Calculated properties

Compound, Space group, System, Functional, Energy of formation [eV]
GaInAs2, "I-42m, tetragonal", "neutral missing As atom (v_As) (next to 1 Ga and 3 In), pure-element reservoirs, 32-atom supercell", DFT-r2SCAN, 2.72